First-principles data

r²SCAN+rVV10 predicts that a (0001)-oriented 1T-Nb2CS2 surface [P-3m1] has an E_surf of 0.21 J/m².
DFT (r2SCAN) predicts that Zn at an interstitial site (Zn_i) in ordered Mg0.5Cd0.5O [R-3m] (remark: with the framework broken) has a single-atom zinc binding energy in the host of -4.60 eV.